DFT results

When Pt_Ta substitutional defect in amorphous Ta$_{4}$N$_{5}$ (site-averaged) is calculated with RPBE on r2SCAN geometries (remark: not checked against measurements; a learned potential made the glass; some hops differ from the host atom's; only 1 site gave a value; sites were chosen for an easy hop of the host's atom), the vacancy binding energy, E$_{b}$, with a neighbouring Ta vacancy (positive if attractive) is 0.37 eV and the ΔQ relative to Ta self-diffusion (ΔE$_{m}$ − E$_{b}$, vacancy mechanism, E$_{b}$ > 0 for attraction) is 0.81 eV.
We ran HSE on an interstitial H atom ($\mathrm{H_{i}}$) in zircon (ZrSiO$_{4}$) (charge 0, spin 1/2, about C1 symmetry, nucleus: O with 1 Si at 1.64 Å and 2 Zr at 2.19 to 2.31 Å, 4.02 Å from the atom with the most spin) (remark: this charge is never the stable one) and found that its ¹⁷O Fermi contact term is -3.02 MHz, its ¹⁷O anisotropic hfi parameter (A∥ − a)/2 is -0.26 MHz, its nuclear quadrupole coupling constant of ¹⁷O is -2.53 MHz, its EFG asymmetry parameter η is 0.35 and its site spin magnetisation (Voronoi-cell integration) is 0.001 electrons.
We ran r²SCAN on Si/Sn co-doped tetragonal ZrO$_{2}$ (P42/nmc) with 6.25% Si and 6.25% Sn on the cation sites (fully relaxed Zr$_{28}$Si$_{2}$Sn$_{2}$O$_{64}$ supercell, one special quasi-random structure) (remark: the same calculation in r2SCAN+rVV10 missed its lab check; the monoclinic phase is strongly distorted; a more distorted form of the stress-free monoclinic phase is lower) and found that its relative energy with respect to the monoclinic phase is -24.7 meV per formula unit.
When the band of the rock of CH3 bonded to C (mixed with the rock of CH2 bonded to C and N; the lower in wavenumber of 2 such; 2 modes per cell) at the reacting site after the step Hf(NEtMe)4 → Hf(NEtMe)3* + NEtMe* on bare α-quartz SiO2(0001), closed by siloxane bridges (1.4 nm² cell) is calculated with r2SCAN+rVV10 (remark: the product may have lower forms), the contribution of the assigned motion to the band is 46 %.
When a F atom occupying a Sb lattice site ($\mathrm{F_{Sb}}$) in ordered AlSb$_{0.125}$As$_{0.875}$ [F$\bar{4}$3m] (ordered phase of the alloy, optimal growth conditions for incorporation, chemical potentials of -5.17 eV (F) and -0.54 eV (Sb) relative to their elemental references) is calculated with r2SCAN with HSE06 band edges (remark: not checked against measurements), the formation energy in the +2 charge state with the Fermi level at the valence band maximum is 1.10 eV, the formation energy in the +1 charge state with the Fermi level at the valence band maximum is 1.84 eV, the formation energy in the 0 charge state with the Fermi level at the valence band maximum is 2.40 eV and the formation energy with the Fermi level at midgap is 2.40 eV.
We ran HSE on a defect pair of Al at a substitutional site and B at a substitutional site ($\mathrm{Al_{C}}$–$\mathrm{B_{C}}$) in C [Fd$\bar{3}$m] (spin-1/2 defect with charge -1 in a roughly C_3v configuration) and found that its total spin-up minus spin-down population of the Al atoms is 0.17 electrons, its total spin-up minus spin-down population of the B atoms is 0.46 electrons and its total spin-up minus spin-down population of the C atoms is 0.37 electrons.
When non-polar orthorhombic (Pbcn) HfO2 with La on 12.5% of the cation sites and compensating vacancies on 3.12% of the O sites, with the dopants filling adjacent cation planes in turn, normal to the polar phase's b axis (relaxed lattice, Hf$_{28}$La$_{4}$O$_{62}$ simulation cell) is calculated with HSE06 on r2SCAN+rVV10 geometries (remark: not checked against measurements), the energy above the polar orthorhombic phase (Pca2_1) is 20.5 meV per formula unit.
We ran PBEsol on HSE06 geometries on Ru on Ge's site in diamond-cubic Ge [Fd-3m] (at the measured lattice, charge -1, spin 1/2, about C3v symmetry, nucleus: Ge with 4 Ge at 2.45 Å, 6.23 Å from the atom with the most spin, mean of 3 alike) (remark: sensitive to the k-mesh; rough, as it's sensitive to the k-mesh; the isotropic part lacks core polarization) and found that its isotropic hyperfine coupling A$_{iso}$ of the ⁷³Ge nucleus is -25.4 MHz and its anisotropic ⁷³Ge hyperfine coupling constant b (A∥ = a + 2b) is -0.64 MHz.
We ran r2SCAN+rVV10 with HSE06 band edges on a Mg atom occupying an Al lattice site ($\mathrm{Mg_{Al}}$) in ordered AlSb$_{0.5}$As$_{0.5}$ [P$\bar{4}$m2] (ordered alloy) (remark: a further charge may be stable; this method missed its lab check) and found that its upper limit of the stable charge-state range is 0.00 e and its lowest stable charge state q is -1 e.
We ran PBEsol on HSE06 geometries on a defect pair of Au at a substitutional site and Te at a substitutional site ($\mathrm{Au_{Si}}$–$\mathrm{Te_{Si}}$) in Si (net charge +1, S = 1 spin state, roughly trigonal (C_3v)) (remark: the ground state is unsure) and found that its total spin-up minus spin-down population of the Au atoms is 0.30 electrons, its total spin-up minus spin-down population of the Si atoms is 1.69 electrons and its total spin-up minus spin-down population of the Te atoms is 0.02 electrons.
We ran r²SCAN on diffusion of the pair of substitutional Ru and a vacancy on Al sites along the Σ5 (310)[001] symmetric tilt grain boundary in CsCl-type RhAl (remark: not checked against measurements; not relaxed in its magnetic state) and found that its segregation energy of the defect from the RhAl lattice interior (negative = trapped at the boundary) is -1.37 eV.
We ran transition-state theory on RPBE on a single adatom of Zr at a step of type A (square microfacet) on Co(0001) (remark: the same calculation in r2SCAN+rVV10 missed its lab check on barriers) and found that its jump rate per path parallel to the step at its foot, 25 °C is 2e+09 s⁻¹, its jump rate per path parallel to the step at its foot, 100 °C is 7.7e+09 s⁻¹ and its jump rate per path parallel to the step at its foot, 250 °C is 3.6e+10 s⁻¹.